Computed values

According to ωB97M-V/SMD//B3LYP-D4, HO2⁻ oxidation of the germanium–hydrogen bond of GeH(GeH3)(OH)-H, a cluster representing germanium, in aqueous medium (3 further explicit waters, etchant at 1 mol/L, multistep oxidation) (remark: this method missed its lab check; no saddle was found, so a constrained structure stands in for it) has a TS1 electronic energy relative to the free reactants (Ge-O bond forms) of -21.0 kJ/mol.
At the r²SCAN+rVV10 level, isolated Cu atom on a suspended pristine 1H-WSe2 monolayer (where it lands) (remark: this method missed its lab check) shows a distance from the sheet's mid-plane of 2.97 Å.
At the r2SCAN level, an O atom (bonded to 3 Zn; 3.27 Å from the defect) at an O vacancy (charge +2; the missing O was bonded to 1 Ga and 3 Zn; nearest metals Ga at 2.1 Å, Zn at 2.4 Å, Zn at 2.4 Å, Zn at 2.6 Å and Zn at 2.9 Å) in In-Ga-Zn oxide (amorphous, 1:3:6 metal atomic ratio) (remark: not checked against measurements; a learned potential made the glass; includes a lasting rearrangement of the glass; without the cell's charged background, about 0.2 eV higher per unit of positive charge; with the core hole its sign may differ) shows an initial-state contribution to the O 1s binding energy shift from the average over O atoms in the defect-free film of -0.01 eV and a defect-induced initial-state shift in the O 1s binding energy of the same atom of 0.48 eV.
According to LAK ΔSCF on r²SCAN geometries, an O atom (neighbours In at 2.05 Å (which has 5 O), In at 2.09 Å (5 O), In at 2.17 Å (5 O); 2.78 Å from the defect) at an O vacancy (charge +2; the missing O was bonded to 4 In; nearest metals In at 2.1 Å, In at 2.2 Å, In at 2.9 Å, In at 3.0 Å and In at 3.9 Å) in amorphous In2O3 (remark: not checked against measurements; a learned potential made the glass; without the cell's charged background, about 0.2 eV higher per unit of positive charge) has an O 1s BE shift vs. mean O BE of the defect-free film of 0.53 eV.
When GaN (P63mc) is measured, the defect level above the valence band is 0.6 eV (for As, donor-like state, approximate value). According to r2SCAN, an arsenic dopant on a nitrogen site in gallium nitride (in its lowest form at each charge) (remark: not checked against measurements) has a (1+/0) defect level above the top of the valence band of 0.12 eV, a pressure dependence of the (+1/0) level above EV, d(ET − EV)/dP of 0 meV/GPa and a pressure coefficient of the (+1/0) transition level relative to the conduction band, as depth below the CBM of 36 meV/GPa.
According to r²SCAN+rVV10, Mo(NtBu)2(NMe2)2 adsorbed on bare Mo(110) (coverage 0.65 per nm², intact) (remark: at best metastable, as a reacted form is lower in r2SCAN+rVV10) has a minimum Mo–Mo bond length, adsorbate to surface of 2.65 Å, a shortest adsorbate–surface N–Mo distance of 1.97 Å, a largest Δr(Mo–N) upon adsorption of 0.314 Å, a largest Δr(C–N) upon adsorption of 0.042 Å and a largest Δr(C–H) upon adsorption of 0.012 Å.
According to B2GP-PLYP-D3(BJ)//ωB97X-D3(BJ), gas-phase negative ion formation via e⁻ + SnCl2I → SnCl2 + I⁻ (remark: not checked against measurements) has a thermochemical threshold Eth(0 K) of -2.15 eV.
According to LDA on r²SCAN+rVV10 geometries, a short-circuited NbN(111)/ZnO(0001)/NbN(111) capacitor with a wurtzite film and Nb-terminated electrodes (8 cation planes thick, rock-salt NbN strained to fit the film, single domain) (remark: not checked against measurements; an interface reacted; carriers spilled into the film in r2SCAN+rVV10, so barriers and fields reflect a pinned band edge, not the interface) has an out-of-plane electric field E_film (negative if opposed to the polarization P) of 4.1 MV/cm.